Computed values

According to r²SCAN, BaPtAuBiSb (P21/m, no. 11) has an avg. distance from Bi to its 5 NNs of 2.895 Å.

According to GGA-PBEsol, a slab cut parallel to the (110) plane of Ti2NbRu3 (about 9 Å thick ({110} on the underlying cubic axes)) has a unit-cell edge length a of 4.326 Å, a lattice constant b of 9.327 Å, a mean NN distance of 2.584 Å and a thickness between the outermost atoms of 6.781 Å.

According to GGA-PBEsol, a (010)-oriented surface of Mg3HfTi2N6 (C2/m, no. 12) (13.8 Å film) has a specific surface energy of 2.5 J/m².

At the r²SCAN level, La4As2SbBi (P2/m) (remark: doubtful: the average over energy may be far from the value at the Fermi level itself, and can even change the other way) shows a N(E) within ~0.4 eV of EF of 0.126 states/eV per atom.

According to GGA-PBEsol, W2B3 (Imm2, no. 44) has a N(E) within ~0.4 eV of EF of 0.267 states/eV per atom.

According to rVV10, Sb on the W site in TiW2NbSe8 (P-6m2, no. 187) (1 in 8) has a N(E) within ~0.4 eV of EF of 0.472 states/eV per atom.

According to optPBE-vdW, Sr4CuNi3Ge2Si2 (Fmm2, no. 42) (remark: doubtful: it relaxed to a cell whose proportions differ from the given one's by over 8%) has a N(E) within ~0.4 eV of EF of 0.715 states/eV per atom and a mixing enthalpy with respect to P4mm Sr2Ni2GeSi and P4mm Sr2Cu2GeSi of 11.17 meV per atom.

At the TM level, a two-dimensional structure of Pt3Se4Te2 (remark: doubtful) shows an E_vac − E_CBM of 4.0 eV.

At the HSE level, oP10-chromium tetraboride shows a N(E) within ~0.2 eV of EF of 0.052 states/eV per atom.

According to r²SCAN, SrCaIrAuIn4 (P1, no. 1) has a N(E) within ~0.4 eV of EF of 0.431 states/eV per atom and a mixing enthalpy with respect to Amm2 Sr2IrAuIn4 and Amm2 Ca2IrAuIn4 of 4.824 meV per atom.

At the PET-MAD-S 1.6 (machine-learned potential) level, BeZn3Se2S2 (Cmm2) shows a K0 of 71 GPa.

According to HSE, a (10-10)-oriented surface of Ti6Pb2O (P-3m1, no. 164) (10.3 Å film) has a N(E) within ~0.2 eV of EF of 0.657 states/eV per atom.